DFT results

| crystal | functional | work of separation [J m⁻²] | shortest interatomic distance across the interface [Å] | interface dipole Δ [eV] |
|---|---|---|---|---|
| Fm-3m KI(110) on Pm-3m BaSnO3(110) | r2SCAN+rVV10 | 0.669 | 2.65 | -0.135 |